DFT results

ZnSnO2 (Pm) ((001) plane strained biaxially by -0.75%) was studied in GGA-PBE, where its longest O–X distance (X = first-shell neighbor) equals 2.239 Å and its perpendicular strain ε_⊥ along the (001) normal equals 0.899 %.